## γ′-GaSe
r2SCAN + spin-orbit coupling results
undoped carriers of each sign (600 K): 6.5e+13 per cm³

## BaPdTe (I41md)
r2SCAN + spin-orbit coupling results
remark: The undoped crystal's own electrons and holes change the coefficient by 10 μV/K or more up to 10¹⁸ per cm³ at 600 K and up to 10¹⁹ at 900 K, and the second set's often at heavier doping and lower temperature too. Those values hang on the gap, and on giving electrons and holes the same relaxation time. r2SCAN usually makes a gap too narrow. HSE06 gives these bands a gap of 1.08 eV
undoped carriers of each sign (300 K): 1.4e+14 per cm³

## hexagonal BaLiP (#194)
r2SCAN + spin-orbit coupling results
undoped carriers of each sign (600 K): 2.2e+14 per cm³

## tetragonal Hf$_5$Ba$_6$S$_{16}$ (#139)
HSE06 + spin-orbit coupling results
undoped carriers of each sign (600 K): 2.4e+14 per cm³

## tetragonal Al$_3$CuAs$_2$Se$_2$ (#115)
HSE06 + spin-orbit coupling results
undoped carriers of each sign (900 K): 5e+14 per cm³

## BaHgS2 (Pmc21)
HSE06 + spin-orbit coupling results
undoped carriers of each sign (900 K): 4.3e+14 per cm³

## orthorhombic Zn$_2$Cd$_3$TeSe$_4$ (#44)
HSE06 + spin-orbit coupling results
undoped carriers of each sign (600 K): 1.2e+14 per cm³

## C6H4Cu2N4S2 (P21/c)
HSE06 + spin-orbit coupling results
undoped carriers of each sign (900 K): 1.9e+15 per cm³

## Dion–Jacobson Nb$_3$Ba$_2$CsO$_{10}$
r2SCAN + spin-orbit coupling results
undoped carriers of each sign (900 K): 1.2e+15 per cm³

## foordite (Nb$_2$SnO$_6$)
r2SCAN + spin-orbit coupling results
undoped carriers of each sign (900 K): 3.3e+15 per cm³

## triclinic ZrSr$_4$N$_4$ (#2)
r2SCAN + spin-orbit coupling results
remark: The undoped crystal's own electrons and holes change the coefficient by 10 μV/K or more up to 10¹⁸ per cm³ at 900 K, and the second set's often at heavier doping and lower temperature too. Those values hang on the gap, and on giving electrons and holes the same relaxation time. r2SCAN usually makes a gap too narrow. HSE06 gives these bands a gap of 1.76 eV
undoped carriers of each sign (600 K): 4.4e+14 per cm³

## half-Heusler BiRhTi
HSE06 + spin-orbit coupling results
undoped carriers of each sign (600 K): 3.6e+15 per cm³
undoped carriers of each sign (900 K): 3.5e+17 per cm³

## rhombohedral Ag$_6$SrF$_8$ (#148)
r2SCAN + spin-orbit coupling results
remark: The undoped crystal's own electrons and holes change the coefficient by 10 μV/K or more up to 10¹⁸ per cm³ at 600 K and up to 10¹⁹ at 900 K, and the second set's often at heavier doping and lower temperature too. Those values, of which some even have their sign reversed, hang on the gap, and on giving electrons and holes the same relaxation time. r2SCAN usually makes a gap too narrow. HSE06 gives these bands a gap of 2.39 eV; The holes are so heavy that they may hop rather than move in bands, which the calculation assumes
undoped carriers of each sign (600 K): 8.1e+15 per cm³

## tetragonal TiGaSbO$_6$ (#102)
r2SCAN + spin-orbit coupling results
undoped carriers of each sign (900 K): 2.9e+14 per cm³

## Ba3Al2P4 (Pnma)
HSE06 + spin-orbit coupling results
undoped carriers of each sign (900 K): 1.2e+15 per cm³

## Cu2CdGeSe2S2 (Fmm2)
HSE06 + spin-orbit coupling results
undoped carriers of each sign (600 K): 2e+14 per cm³
undoped carriers of each sign (900 K): 2.1e+16 per cm³

## tetragonal SnCdCuAgSe$_4$ (#82)
HSE06 + spin-orbit coupling results
undoped carriers of each sign (300 K): 5.2e+13 per cm³
undoped carriers of each sign (900 K): 6.5e+17 per cm³

## orthorhombic AuLaSrS$_3$ (#63)
r2SCAN + spin-orbit coupling results
undoped carriers of each sign (900 K): 7.1e+14 per cm³

## trigonal Sr$_3$Te$_2$S (#164)
HSE06 + spin-orbit coupling results
undoped carriers of each sign (900 K): 1.1e+14 per cm³

## tetragonal AgSrTeF (#129)
HSE06 + spin-orbit coupling results
undoped carriers of each sign (900 K): 1.6e+14 per cm³

## orthorhombic TaCu$_2$RbTe$_4$ (#40)
r2SCAN + spin-orbit coupling results
remark: The undoped crystal's own electrons and holes change the coefficient by 10 μV/K or more up to 10¹⁸ per cm³ at 900 K, and the second set's often at heavier doping and lower temperature too. Those values hang on the gap, and on giving electrons and holes the same relaxation time. r2SCAN usually makes a gap too narrow. HSE06 gives these bands a gap of 1.70 eV
undoped carriers of each sign (600 K): 9.6e+14 per cm³

## monoclinic MnAgO$_4$ (#14)
HSE06 + spin-orbit coupling results
undoped carriers of each sign (600 K): 6.7e+14 per cm³

## ZrOTe (P4/nmm)
r2SCAN + spin-orbit coupling results
remark: The undoped crystal's own electrons and holes change the coefficient by 10 μV/K or more up to 10¹⁸ per cm³ at 600 K and up to 10¹⁹ at 900 K, and the second set's often at heavier doping and lower temperature too. Those values hang on the gap, and on giving electrons and holes the same relaxation time. r2SCAN usually makes a gap too narrow. HSE06 gives these bands a gap of 1.04 eV
undoped carriers of each sign (300 K): 2.1e+14 per cm³

## orthorhombic In$_2$Sr$_3$P$_4$ (#58)
HSE06 + spin-orbit coupling results
undoped carriers of each sign (600 K): 5.5e+13 per cm³

## cubic Pt$_2$Pr (#227)
HSE06 results
undoped carriers of each sign (300 K): 1.4e+21 per cm³
undoped carriers of each sign (600 K): 1.4e+21 per cm³
undoped carriers of each sign (900 K): 1.6e+21 per cm³

## monoclinic Ca$_3$P$_2$ (#12)
r2SCAN + spin-orbit coupling results
undoped carriers of each sign (900 K): 2.2e+15 per cm³

## monoclinic FeAs$_4$ (#12)
HSE06 + spin-orbit coupling results
undoped carriers of each sign (300 K): 2.3e+13 per cm³

## CdIn4P4S (R3m)
HSE06 + spin-orbit coupling results
undoped carriers of each sign (600 K): 4.9e+13 per cm³

## orthorhombic CuKS (#62)
r2SCAN + spin-orbit coupling results
undoped carriers of each sign (900 K): 1.5e+15 per cm³

## triclinic AgRb$_2$AsS$_4$ (#2)
r2SCAN + spin-orbit coupling results
undoped carriers of each sign (900 K): 2.3e+15 per cm³

## YZn3N3 (P63/mmc)
HSE06 + spin-orbit coupling results
undoped carriers of each sign (900 K): 3.8e+14 per cm³

## α-V$_2$O$_5$
r2SCAN + spin-orbit coupling results
undoped carriers of each sign (900 K): 2.3e+15 per cm³